Computed values

MgSbSe2I (space group C2/m), (010) surface, 8.1 Å film
functional: DFT-HSE06
calculated minimum vertical band gap: 2.338 eV

K2Zn3O4 (space group C2/c), N substituting for O (site 1 of 2), 1 in 16
functional: r2SCAN+D3(BJ)-ATM
total spin moment m_s of the cell: 1 μB
maximum local spin moment: 0.584 μB

Sc6As2S (space group C2/m), (110) surface, 10.6 Å film
functional: DFT-HSE06
remark: doubtful: it includes the strain energy of another functional's geometry
E_surf: 1.5 J m⁻²

Nb2In5 (space group P4/mbm), (100) surface, 10.0 Å film
functional: DFT-HSE06
vacuum work function: 4.0 eV

In2Ga4P5As (space group P3m1, no. 156), substitutional cadmium impurity at the gallium site (site 2 of 4), 1 in 16
functional: r2SCAN+rVV10
substitution energy E_sub: 1.4 eV

MgZrRh (space group Pnma), (001) surface, 12.2 Å film
functional: DFT-r2SCAN
E_surf: 1.9 J m⁻²

(001) HfZr2Cr2N5 surface (space group C2/m, no. 12), 9.8 Å film
functional: DFT-PBEsol
calculated band gap: 0.0 eV

(11-20) hcp Au surface (space group P6_3/mmc, no. 194), 8.5 Å film
functional: HSE03
remark: doubtful
vacuum work function: 4.9 eV
lab value: Au (Fm-3m): work function = 5.31 eV (photoelectric)

(110) FeRh2In surface (space group Fm-3m, no. 225), 4.4 Å film
functional: DFT-HSE06
vacuum work function: 4.4 eV

(001) KNaZnSe2 surface (space group C2/c, no. 15), 8.1 Å film
functional: HSE12s
electron affinity: 2.4 eV

(10-10) Sc3RuGa2Al3 surface (space group P-62m, no. 189), 11.4 Å film
functional: DFT-r2SCAN
E_surf: 1.7 J m⁻²

(110) Sr2SnO4 surface (space group Cmce, no. 64), 5.2 Å film
functional: DFT-r2SCAN
E_surf: 1.2 J m⁻²

Sc4In3AlN8 (space group Pmm2, no. 25), substitutional carbon impurity at the nitrogen site (site 3 of 6), 1 in 16
functional: DFT-HSE06
remark: doubtful: it includes the strain energy of another functional's geometry
substitution energy E_sub: 4.3 eV

(110) Au8Ag3In2 surface (space group Cmmm, no. 65), 7.0 Å film
functional: AM05
vacuum work function: 4.2 eV

(100) FePt3 surface (space group I4/mmm, no. 139), 3.9 Å film
functional: DFT-PBEsol
magnetic moment per atom: 1.1 μB per atom

(110) NiCuZnAl surface (space group P4mm, no. 99), 8.2 Å film
functional: DFT-HSE06
remark: doubtful
vacuum work function: 4.7 eV